Simulation summary

SnY2Se4 (Cmcm, no. 63) was studied in r²SCAN + spin-orbit coupling, where its magnitude of the valence-band spin splitting equals 0.00 meV, its VB spin-splitting coefficient α equals 0.00 eV Å, its spin-orbit-induced spin splitting in the conduction band equals 0.00 meV and its conduction-band spin-splitting constant α equals 0.00 eV Å.